Relaxed structures from a DFT study of interstitial C near the interface of amorphous HfO2 on amorphous InGaZn4O7

They can include metastable forms and reference structures, such as a clean host or a free molecule. Learned potentials proposed many of the starting structures, and made any amorphous part.

A periodic cell (CGa22Hf80In22O314Zn88, charge +2), relaxed in HSE06:
527
Lattice="11 11 0 -11 11 0 0 0 26.5684" pbc="T T T"
O -6.6 8.613 0.106
O 4.36 8.608 0.177
O -0.041 7.126 0.537
O -0.014 18.049 0.538
O 2.973 17.485 0.615
O 2.92 6.482 0.669
In 1.488 2.595 0.905
O -4.215 8.939 0.88
O 6.723 8.905 0.945
O -1.281 9.484 0.855
In 1.446 13.504 0.875
O -1.378 20.257 0.957
Zn -3.631 7.077 1.087
Zn 0.161 10.776 1.058
Zn -3.667 18.06 1.125
O -9.18 10.068 1.196
Zn -0.023 21.66 1.189
O -4.834 5.546 1.312
Zn -8.169 8.419 1.336
O -4.852 16.514 1.311
Zn -5.083 12.762 1.425
Zn 5.941 12.758 1.433
O 1.232 4.535 1.462
Zn 2.834 8.353 1.507
O 1.873 9.97 1.471
O -5.86 10.954 1.47
O 5.16 10.963 1.522
O 1.335 15.472 1.482
In 7.964 10.423 1.597
In -3.012 10.473 1.571
Zn 4.412 17.046 1.949
O -0.073 1.635 2.049
Zn 4.419 6.019 1.988
O -0.14 12.566 2.027
Zn -7.703 11.084 2.103
Zn -0.827 7.902 2.184
Zn 3.321 11.068 2.18
Zn -0.854 18.736 2.207
O -3.178 12.393 2.287
O 7.868 12.378 2.25
Zn -5.477 9.133 2.453
Zn 5.505 9.128 2.549
O -8.359 12.881 2.475
O 2.62 12.862 2.489
O 5.387 14.213 2.542
O -5.607 14.197 2.574
O -2.126 4.101 2.691
Zn -4.106 4.363 2.709
O -2.118 15.091 2.704
Zn -4.099 15.346 2.709
Ga -1.691 2.349 2.779
O -2.567 7.227 2.77
O -6.837 7.847 2.815
Ga -1.706 13.333 2.781
O -2.613 18.164 2.821
O 4.204 7.784 2.902
Zn 1.476 5.187 3.223
Zn 1.479 16.174 3.232
O 3.457 5.403 3.619
O -3.984 9.926 3.55
O 7.038 9.928 3.587
O 3.468 16.438 3.605
O 0.106 6.507 3.659
Zn 0.988 12.849 3.74
In 3.744 14.219 3.725
O 0.1 17.499 3.665
Zn 0.997 1.856 3.757
In -7.248 14.211 3.755
O -0.75 9.167 3.91
O -0.75 20.173 3.921
O -7.067 10.592 3.963
O 3.989 10.557 4.02
In -1.967 5.692 4.124
In -1.987 16.651 4.171
O 1.732 3.541 4.435
Zn 8.212 8.636 4.431
Zn -2.801 8.664 4.422
Zn -5.255 11.198 4.382
Zn 5.779 11.216 4.414
O 1.739 14.538 4.44
O -1.053 1.867 4.512
O -1.03 12.867 4.511
O -3.925 4.875 4.619
Ga 3.598 7.022 4.644
O 2.175 8.345 4.594
O -3.94 15.855 4.632
Ga 3.623 18.087 4.554
O 2.169 19.359 4.584
Zn -0.856 10.93 4.737
Ga 0.387 7.95 4.779
Zn 10.121 10.934 4.755
Ga 0.383 18.952 4.784
O -5.989 13.062 5.044
O 5.022 13.081 5.03
O -9.734 11.311 5.106
O 1.279 11.297 5.103
Ga -8.273 10.039 5.171
Ga 2.734 10.018 5.182
Zn -4.633 14.341 5.522
Zn 6.367 14.369 5.517
O -2.727 7.181 5.662
O -5.948 7.413 5.652
O 5.047 7.386 5.713
O -2.731 18.168 5.688
Zn 1.045 4.685 5.919
O -0.957 4.957 5.856
Zn 1.047 15.673 5.934
O -0.959 15.941 5.882
Zn -1.436 3.062 6.109
Zn -4.492 6.152 6.075
O -2.108 10.402 6.111
O 8.887 10.412 6.138
Zn -1.426 14.039 6.124
Zn -4.491 17.132 6.099
O 2.394 6.091 6.259
O 2.355 17.082 6.297
O -4.993 10.847 6.367
O 6.005 10.857 6.395
O 0.076 7.925 6.58
O 0.063 18.927 6.582
Ga 1.184 1.346 6.669
Ga 1.191 12.337 6.66
O -3.227 13.409 6.742
O 7.767 13.425 6.747
Zn -5.647 8.981 6.754
Zn 5.361 8.981 6.768
Zn -6.327 12.301 6.781
Zn 4.673 12.324 6.771
O 0.464 2.993 6.927
O -7.693 9.524 6.874
O 3.294 9.492 6.894
Ga -3.32 11.498 6.94
O 0.472 13.982 6.936
O -5.644 15.508 6.903
O 5.359 15.529 6.898
Ga 7.68 11.515 6.96
In -1.544 6.564 7.323
In -1.546 17.562 7.342
Zn -0.818 9.562 7.371
O -8.148 12.134 7.414
O 2.858 12.119 7.406
Zn -0.821 20.563 7.381
Zn 3.707 5.3 7.505
Zn 3.697 16.301 7.496
Zn 1.991 7.667 7.558
Zn 1.963 18.632 7.573
O 0.113 0.291 7.725
O 0.106 11.293 7.717
O -3.365 5.528 7.994
O -3.371 16.525 8.007
O -4.662 8.339 8.353
O 6.344 8.347 8.375
In -4.424 14.667 8.441
In 6.576 14.675 8.437
Ga -8.332 10.455 8.473
Ga 2.669 10.459 8.48
O -5.756 13.026 8.508
O 5.241 13.036 8.506
Zn 0.641 3.889 8.728
O -0.322 5.573 8.732
O -1.613 8.387 8.749
O -3.308 11.256 8.748
Zn 0.645 14.892 8.734
O -0.319 16.578 8.746
O 1.458 9.095 8.844
O 7.696 11.268 8.765
O -1.611 19.386 8.762
O 1.465 20.082 8.838
O 2.61 4.151 8.9
O 3.486 6.899 8.861
O 2.611 15.151 8.914
O 3.492 17.895 8.861
Zn -7.677 13.357 9.216
Zn 3.323 13.359 9.22
Ga 0.252 11.923 9.449
Ga 0.255 0.918 9.459
Zn -6.366 8.354 9.466
Zn 4.635 8.356 9.478
In -4.253 6.467 9.611
O -6.803 10.25 9.599
O 4.195 10.254 9.606
Zn -5.254 11.535 9.617
Zn 5.742 11.543 9.617
In -4.257 17.464 9.627
O -0.294 2.589 9.827
In -3.296 9.346 9.799
In 7.702 9.349 9.813
O -8.945 11.768 9.836
O 2.052 11.78 9.833
O -0.306 13.592 9.821
O -5.65 15.905 10.035
O 5.359 15.911 10.039
In -0.07 8.941 10.287
In -0.065 19.937 10.289
O -0.881 10.875 10.385
O 10.127 10.865 10.393
Zn -2.739 12.361 10.431
Zn 8.251 12.363 10.441
O -3.63 14.13 10.41
O 7.366 14.133 10.41
In 3.302 5.512 10.453
Ga -0.721 5.928 10.463
In 3.311 16.517 10.46
Ga -0.726 16.928 10.477
O -2.567 6.125 10.881
O -4.926 8.002 10.854
O 6.059 7.989 10.871
O -2.572 17.123 10.895
O -6.925 13.093 11.045
O 0.52 7.134 11.069
O -4.085 10.988 11.092
O 6.902 10.988 11.098
O 4.077 13.097 11.05
O 0.514 18.135 11.085
Zn -5.428 14.353 11.363
Zn 5.571 14.36 11.369
O -2.065 8.871 11.485
In -7.664 10.99 11.534
In 3.335 10.992 11.537
O -2.075 19.87 11.497
Zn -2.57 4.276 11.634
Zn -2.575 15.274 11.649
O -0.573 4.565 11.717
O -0.575 15.564 11.726
Zn -0.223 2.637 11.783
Zn -0.23 13.635 11.776
O -9.395 9.827 11.948
O 1.602 9.824 11.938
O 2.303 4.605 12.076
O 3.706 6.914 12.075
O 2.312 15.621 12.092
O 3.711 17.939 12.053
Zn 2.053 7.971 12.163
Zn -1.581 10.626 12.234
Zn 9.427 10.622 12.24
Zn 2.056 18.975 12.169
O -1.915 12.61 12.293
O 9.088 12.606 12.288
Zn -8.241 13.68 12.415
Zn 2.752 13.686 12.406
Zn -2.698 7.392 12.542
Ga -5.83 7.964 12.554
Ga 5.162 7.954 12.577
O -6.285 9.749 12.59
O 4.707 9.742 12.59
Zn -2.707 18.393 12.559
Zn -4.625 10.793 12.938
Zn 6.367 10.787 12.944
O 1.028 1.855 12.999
O 1.026 12.854 12.984
Zn 0.558 5.464 13.074
Zn 0.565 16.464 13.077
O -5.848 15.017 13.164
O 5.15 15.022 13.177
O -4.464 7.045 13.419
O 6.53 7.031 13.437
O -7.271 11.956 13.459
O 3.727 11.95 13.462
O -2.811 4.111 13.563
Zn 3.501 5.137 13.592
O -2.814 15.114 13.578
Zn 3.488 16.114 13.641
Zn -9.951 10.884 13.701
Zn 1.047 10.882 13.69
O 1.385 7.141 13.774
O -4.447 12.622 13.782
O 6.544 12.622 13.784
Ga 8.268 13.281 13.848
O 1.395 18.142 13.783
O -1.451 6.673 13.885
O -0.799 9.993 13.876
Ga -2.722 13.283 13.86
O -1.455 17.681 13.901
O -0.794 20.989 13.884
Zn -4.5 5.1 13.967
Zn -4.512 16.085 14.001
Zn -0.26 8.141 14.323
O -3.835 9.603 14.287
O 7.16 9.595 14.292
Zn -0.251 19.139 14.33
O 2.973 3.22 14.427
O 2.961 14.213 14.414
Zn -6.928 10.276 14.609
Zn 4.07 10.272 14.609
O -0.058 4.288 14.654
O -6.494 8.224 14.741
O 4.508 8.222 14.736
Hf -6.177 13.245 14.672
Hf 4.811 13.24 14.679
O -0.062 15.292 14.652
O 2.177 9.744 14.9
O -8.822 9.756 14.918
Hf 1.151 2.716 14.998
Hf 1.139 13.711 14.989
O -1.694 12.547 15.19
O 9.292 12.534 15.175
Hf -1.712 5.28 15.353
O 3.122 5.781 15.405
Hf 2.566 7.732 15.417
Hf -2.26 10.348 15.368
Hf 8.736 10.337 15.369
Hf -1.714 16.278 15.362
Hf 2.572 18.734 15.425
Hf -4.493 7.86 15.513
Hf 6.494 7.853 15.529
O 3.1 16.775 15.454
O -3.728 5.909 15.607
O -10.034 11.893 15.633
O 0.974 11.88 15.605
O -3.728 16.912 15.633
O -6.225 11.709 16.023
O 4.776 11.698 16.024
O -5.849 14.794 16.017
O 5.105 14.778 16.043
O -2.525 8.361 16.103
O -2.539 19.366 16.126
O -2.791 3.784 16.242
O 0.634 7.96 16.156
O 0.637 18.969 16.169
O -2.789 14.786 16.261
O -3.465 11.483 16.544
O -0.758 10.02 16.618
O 7.542 11.465 16.558
O -0.76 21.021 16.626
O 1.847 3.338 16.834
O 1.833 14.33 16.822
Hf -9.703 10.294 16.875
Hf 1.302 10.296 16.861
O -5.613 6.567 17.011
O 5.368 6.563 17.027
O -5.12 9.11 17.004
O 5.858 9.099 17.015
Hf 3.415 4.646 17.064
Hf 3.398 15.636 17.12
O -1.179 6.042 17.152
O -8.11 8.767 17.209
O 2.884 8.777 17.195
Hf -2.263 13.077 17.228
Hf 8.749 13.074 17.199
O -1.181 17.045 17.158
Hf -4.405 4.718 17.356
Hf -0.918 8.061 17.447
Hf -4.399 15.725 17.38
Hf -0.927 19.062 17.451
Hf -5.147 11.076 17.658
Hf 5.851 11.054 17.657
O -0.748 3.509 18.061
O -9.066 11.703 18.105
O 1.95 11.706 18.08
O -0.743 14.514 18.083
Hf -6.517 7.933 18.172
Hf 4.44 7.925 18.194
O -0.859 1.041 18.317
O 2.963 6.202 18.272
O -0.836 12.045 18.296
O 7.25 13.834 18.309
O -3.738 13.879 18.348
O 2.997 17.217 18.334
Hf 0.917 2.318 18.527
Hf 0.922 13.309 18.518
O -6.123 15.238 18.476
O 4.899 15.252 18.504
O 0.305 9.42 18.646
O -3.331 5.801 18.743
O 0.288 20.417 18.671
O -3.318 16.831 18.782
O -2.259 8.678 18.907
O -2.244 19.665 18.943
O -6.264 9.882 18.958
O 4.728 9.879 18.972
O 7.498 11.24 19.017
O -3.49 11.294 18.999
Hf -1.473 5.079 19.177
O -5.899 12.488 19.216
O 5.118 12.483 19.231
O 2.342 14.783 19.233
Hf -1.445 16.083 19.202
O 2.305 3.775 19.282
O 0.353 6.901 19.385
O 0.354 17.872 19.382
Hf -1.62 10.608 19.556
Hf 9.377 10.605 19.57
O -5.358 7.431 19.822
O 5.654 7.421 19.81
Hf 1.886 5.682 20.064
Hf -6.81 14.224 20.078
Hf 4.202 14.225 20.092
Hf 1.88 16.671 20.081
Hf -3.334 7.693 20.275
Hf 1.08 8.757 20.343
Hf 7.199 12.949 20.263
Hf -3.795 12.97 20.307
Hf -3.33 18.629 20.263
O -2.387 3.62 20.382
O -2.361 14.638 20.422
Hf 1.056 19.733 20.368
O 0.603 1.986 20.535
O 2.831 7.623 20.502
Hf -6.649 10.954 20.548
O 0.646 12.991 20.53
O -8.61 10.266 20.572
O 2.412 10.312 20.561
Hf 4.37 10.966 20.56
O 2.763 18.561 20.644
O -0.071 4.671 20.723
O -0.046 15.652 20.737
O -2.007 12.118 20.838
O -1.993 6.413 20.886
O 8.966 12.102 20.862
O -1.962 17.401 20.913
O 3.66 5.113 21.09
O -0.105 10.334 21.054
O -5.1 14.397 21.113
O 5.926 14.371 21.138
O -0.129 21.325 21.115
O -7.692 12.633 21.152
O 3.35 12.66 21.199
O 3.614 15.994 21.186
O -2.635 9.513 21.284
O 8.343 9.477 21.336
O -4.842 11.496 21.419
O 6.189 11.486 21.434
Hf -1.027 2.718 21.579
Hf 4.691 7.398 21.606
Hf -0.979 13.714 21.575
Hf -6.292 7.379 21.651
Hf -9.43 11.681 21.809
Hf 1.596 11.693 21.83
O -6.286 9.43 21.892
O 4.741 9.433 21.898
O -4.276 7.982 22.143
O -0.056 8.007 22.079
O -0.03 18.976 22.1
O 1.461 6.018 22.246
O 6.709 7.888 22.152
O 1.425 16.921 22.307
Hf -0.699 5.913 22.36
Hf -0.75 16.858 22.444
O -5.207 5.869 22.621
O 5.564 5.811 22.683
Hf -4.404 10.032 22.708
Hf 6.631 9.98 22.679
O -3.134 13.484 22.685
Hf -1.126 9.872 22.831
O 7.941 13.532 22.764
O -0.142 12.149 22.941
Hf -4.352 15.062 22.941
Hf 6.595 15.063 22.944
Hf -1.157 20.775 22.869
O -0.078 1.348 22.983
O 2.112 3.49 22.966
O 1.701 9.723 23.009
O 1.784 14.292 23.033
Hf 3.378 4.953 23.124
O -9.332 9.726 23.055
Hf 3.019 15.705 23.137
O -0.586 3.96 23.197
O -0.712 14.934 23.214
O 3.552 7.235 23.336
O -2.785 16.513 23.333
O 3.591 18.227 23.345
O -2.669 5.492 23.375
Hf 1.519 7.726 23.462
Hf 1.56 18.672 23.464
O -2.72 10.879 23.563
O 8.297 10.896 23.581
O -6.234 14.493 23.684
O 4.697 14.494 23.663
O -2.18 8.293 23.808
O 2.346 12.012 23.8
O -8.639 12.053 23.759
O -2.191 19.255 23.824
Hf -3.868 7.069 24.067
Hf -3.919 18.05 24.126
Hf 0.865 2.756 24.247
O -5.259 11.563 24.221
O 5.772 11.614 24.195
O -0.023 6.704 24.484
O -4.962 8.845 24.489
O 6.047 8.876 24.494
Hf 0.581 13.43 24.494
O -0.025 17.699 24.47
O -0.175 9.632 24.703
Hf 7.567 12.443 24.668
Hf -3.226 12.494 24.669
Hf -6.886 12.88 24.815
O 2.487 16.682 24.847
O -0.226 20.659 24.782
Zn -1.796 4.361 24.853
O 2.502 5.643 24.878
Hf 4.05 12.908 24.866
Zn -1.802 15.082 24.946
Hf -9.149 10.409 24.979
Hf 1.863 10.424 25.002
O -3.727 14.608 24.972
O 7.41 14.552 25.035
O -1.426 13.048 25.105
O -5.364 6.072 25.229
O 5.56 6.111 25.263
O 2.171 8.403 25.274
O 2.192 19.416 25.254
Hf -7.039 7.146 25.446
O -1.446 1.585 25.527
Hf 3.881 7.172 25.514
Hf -1.151 8.103 25.639
O 2.463 2.849 25.687
O -0.017 4.058 25.701
O -7.339 11.014 25.695
O 3.704 11.021 25.715
O 2.461 13.893 25.665
Hf -1.15 19.04 25.677
O 0.63 1.092 25.771
O 0.037 15.049 25.757
O -2.769 6.917 25.882
O -2.81 17.931 25.911
Hf -5.429 10.17 26.04
C -0.648 0.848 26.139
Hf 5.544 10.125 26.101
O 0.843 11.87 26.051
Zn -5.061 15.377 26.249
O -3.698 11.345 26.303
O 7.265 11.278 26.316
O -5.795 13.546 26.327
O 5.299 13.536 26.285
Zn 6.022 15.384 26.263
Hf 1.087 5.665 26.374
Hf 1.143 16.602 26.402
